Calculated properties

formula & case & functional & angle at the hydrogen atom between its bonds to C and Al [°] \\
\hline
alpha-aluminum(III) oxide & carbon-hydrogen pair (C$_\text{O}$–H$_\text{i}$), charge 0, C1 symmetry, atom: the defect's H, with 1 C and 1 Al as neighbours & r²SCAN & 79 \\